First-principles data

HSE06 hybrid DFT predicts that Na₂BrI in P4/mmm, #123 has a mean atomic volume of 30.6 Å³/atom.
DFT (PBEsol) gives CdHg₅S₅Se in P3m1, #156 a calculated bandgap of 0.00 eV.
MACE-MPA-0 (machine-learned potential) gives Cr₈Ru in I4/mmm, #139 (-1.5% biaxial strain in the (001) plane) a mean atomic volume of 11.8 Å³/atom.
DFT (PBEsol) predicts that PbTa₂O₆ in P-31m, #162 (remark: without LO-TO splitting) has an ω_max(Γ) of 751 cm⁻¹.